Computed values

* Al$_2$C$_2$Ca in P$\bar{3}$m1, at 8 GPa: LDA atomic volume 11.8 A^3/atom